When magnesium zirconate (R3c) is calculated with hybrid DFT (HSE06), the largest eigenvalue of the HSE06 κl tensor at 300 K is 11.12 W/m-K.
We ran hybrid DFT (HSE06) on PbSc2Te4 (P2/m) and found that its largest eigenvalue of the HSE06 κl tensor at 300 K is 1.62 W/m-K.
When Al₂MgGeN₄ (I4̄2m) is calculated with hybrid DFT (HSE06), the largest eigenvalue of the HSE06 κl tensor at 300 K is 94.14 W/m-K.
We ran hybrid DFT (HSE06) on Mg₆Ge₂Si (Immm) and found that its largest eigenvalue of the HSE06 κl tensor at 300 K is 6.76 W/m-K.
We ran hybrid DFT (HSE06) on δ-strontium metasilicate and found that its largest eigenvalue of the HSE06 κl tensor at 300 K is 2.82 W/m-K.
We ran hybrid DFT (HSE06) on silicon dioxide (I4̄2d) and found that its largest eigenvalue of the HSE06 κl tensor at 300 K is 8.72 W/m-K.
We ran hybrid DFT (HSE06) on ZnMg₂Te₃ (Cc) and found that its largest eigenvalue of the HSE06 κl tensor at 300 K is 11.41 W/m-K.